DFT results

Zn6S2Se3Te (P3m1), neutral Se-on-S antisite (site 2 of 2), 36-atom cell, from the pure elements; PET-OMAD-S (machine-learned potential); defect formation enthalpy ΔHf: 0.21 eV
AlN (Fm-3m), (001) surface, 6.1 Å film; DFT-r2SCAN; valence band maximum below the vacuum level: 5.00 eV [experiment: AlN (P63mc): ionisation energy 9.5 eV (air-exposed epitaxial film, unchanged after sputter and anneal, synchrotron ARUPS)]
IrO₂ (iridium oxide) (P4₂/mnm, tetragonal), Sb dopant on an Ir site (SbIr), 12.5% Sb doping; DFT-PBEsol; cell parameter a: 4.514 Å; unit-cell parameter c: 3.166 Å; average bond length at the dopant site (6 nearest neighbors): 2.010 Å; ΔV_atom/V_atom: 1.875 %
(001)-oriented GeO₄Sn surface (P2₁/c, monoclinic), slab thickness = 10.3 Å; HSE06@PBE; computed bandgap energy: 2.68 eV
SSb₄Se₂Te₃, ultrathin sheet; HSE06@PBE (remark: doubtful); valence band maximum below the vacuum level: 4.98 eV
D022-TiGa3 (I4/mmm), (100) surface, 5.7 Å film; DFT-PBEsol (remark: doubtful: it includes the strain energy of another functional's geometry); surface energy σ: 1.68 J/m^2
(11-20)-oriented BInP₂ surface (R3m, rhombohedral), slab thickness = 5.4 Å; DFT-PBEsol; computed smallest direct gap: 0.430 eV
stishovite (O₂Si), (100) facet, slab thickness = 8.4 Å; HSE06@PBE; valence band maximum below the vacuum level: 10.05 eV [experiment: O2Si (amorphous): ionisation energy 9.4 eV]
RuPd₂NiGe₂ (ruthenium palladium nickel germanide) (P-4m2, tetragonal), (001) facet, slab thickness = 6.5 Å; DFT-PBE; average nearest-neighbor distance: 2.558 Å; z_max − z_min of the slab's atomic positions: 4.322 Å; smallest interatomic separation: 2.510 Å
ZnSnAs₂ (zinc tin arsenide) (P3m1, trigonal), (11-20) facet, slab thickness = 8.4 Å; DFT (LDA); CBM depth below vacuum: 4.40 eV
Ti₄AlSi₃ (titanium aluminum silicide) (I4/mmm, tetragonal); PW91 (remark: doubtful: it includes the strain energy of another functional's geometry); enthalpy of formation: -0.48 eV/atom
(010)-oriented GeS₃Sn₄Te₂ surface (R3m, rhombohedral), slab thickness = 4.2 Å; DFT-PBEsol; surface energy σ: 0.21 J/m^2
Sb4Se5S, sheet; PBE+D3; CBM depth below vacuum: 4.89 eV
Ba₂ZrTiO₆ (barium zirconium titanium oxide) (Fm-3m, cubic); DFT-PBE; cell parameter a: 8.242 Å; theoretical density: 6.048 g/cm3; average nearest-neighbor distance: 2.197 Å; average distance from Ba to its 12 nearest neighbors: 2.914 Å
(11-20)-oriented SiSn surface (P3m1, trigonal), 4.3 Å film with H-terminated surfaces; DFT-PBE; centre-to-centre vertical distance between the film's highest and lowest atoms other than hydrogen: 2.467 Å; closest contact distance among atoms other than hydrogen: 2.369 Å
SnTe₂ (tin telluride) (Pa-3, cubic), (001) facet, slab thickness = 14.9 Å; DFT-PBEsol; computed smallest direct gap: 0.449 eV